Computed values

* amorphous SiBCN containing 8 atomic percent hydrogen (modeled as Si$_{28}$B$_{24}$N$_{54}$C$_8$H$_{10}$), reaction B-N + H2 → B-H + H-N of one molecule with one B-N bond, at one 1.4 Å bond picked as typical, with the attacked B bonded to 2 N and 1 C, and the leaving N to 1 H, 1 B and 1 Si at angles of 120° and 123° to the bond, with the molecule beside it, before it reacts: r2SCAN+rVV10 (remark: the glass is a bond-switching model) Bader charge of the attacked B 2.14 e, Bader charge of the leaving N -1.92 e, Bader charge of the molecule's attacking H -0.02 e, Bader charge of the transferred H 0.00 e
* BPSG with an atomic ratio B:P:Si = 3:2:14 (modeled as Si$_{28}$B$_6$P$_4$O$_{75}$), reaction B-O + NH3 → B-NH2 + H-O of one molecule with one B-O bond, at one 1.35 Å bond picked as typical, with the attacked B bonded to 3 O, and the leaving O to 1 B and 1 Si at an angle of 149° to the bond, with the molecule beside it, before it reacts: r2SCAN+rVV10 (remark: the glass is a bond-switching model; other bonds change too) Bader charge of the attacked B 2.43 e, Bader charge of the leaving O -1.63 e, Bader charge of the molecule's N -1.33 e, Bader charge of the transferred H 0.47 e
* borosilicate glass with an atomic ratio B:Si = 4:15 (modeled as Si$_{30}$B$_8$O$_{72}$), reaction B-O + HF → B-F + H-O of one molecule with one B-O bond, at one 1.38 Å bond picked for a low product, with the attacked B bonded to 3 O, and the leaving O to 2 B at an angle of 130° to the bond, with the molecule beside it, before it reacts: r2SCAN+rVV10 (remark: the glass is a bond-switching model) Bader charge of the attacked B 2.43 e, Bader charge of the leaving O -1.62 e, Bader charge of the molecule's F -0.78 e, Bader charge of the transferred H 0.75 e